compound, symmetry, system, method, remark, result
SrCa5Se6 (strontium calcium selenide), C2/m, -, PET-OMat-S+D3(BJ) (machine-learned potential), -, volume 26.2 Å³/atom
TiSe2O6, R3, -, r2SCAN+D3(BJ), -, unit-cell edge length a 4.903 Å
HfNbPtS6 (hafnium niobium platinum sulfide), P3m1, -, LDA, -, density of electronic states g(E) within roughly 0.4 eV on either side of the Fermi level 0.259 states/eV per atom
CaInAs, P4/nmm, -, HSE06, -, density of electronic states g(E) within roughly 0.2 eV on either side of the Fermi level 0.233 states/eV per atom
Ta-Fe-Al compound TaFe2Al, P4/mmm, "V_Al[0] defect, 32-atom cell", r²SCAN, -, computed E_LUMO − E_HOMO 0.000 eV
CdSnBi2, I-42d, "neutral Cd vacancy, 32-atom cell", LDA, doubtful, density of electronic states g(E) within roughly 0.4 eV on either side of the Fermi level 0.370 states/eV per atom
U3ZrS4Se4, Pm, -, PBEsol, -, ρ_calc 8.647 g cm⁻³; average nearest-neighbor distance ⟨dNN⟩ 2.750 Å; unit-cell edge length a 7.170 Å; lattice constant b 3.947 Å; unit-cell parameter c 8.478 Å; conventional-cell β 90.68 °
cotunnite-type CaF2, -, "W_Ca defect, 1 in 8", PBEsol, -, substitutional energy 10.58 eV
Mn-Fe compound Mn5Fe, -, "(010)-oriented slab, about 11 Å thick, with Cr for the outermost Mn", PBEsol+DMFT, -, largest persistent d-electron local moment in the paramagnet 1.109 μB; highest instantaneous on-site magnetic moment of the d electrons 2.471 μB; mass enhancement factor 1.852
CuGePSe(11-20), R3m, 5.8 Å film, LDA, -, density of electronic states g(E) within roughly 0.2 eV on either side of the Fermi level 0.486 states/eV per atom
Ce4N2Se3, C2/c, -, PBEsol, -, volume 22.1 Å³/atom
RuCeSiH, P4/nmm, "V_Ce[0] defect, 32-atom cell, from the pure elements", PBEsol, -, defect formation enthalpy ΔHf 4.43 eV